Ta9Ir (C2/m, monoclinic), [010] axis strained uniaxially by +2%
functional: LDA
electronic density of states near the Fermi level (within about 0.2 eV): 0.914 states/eV per atom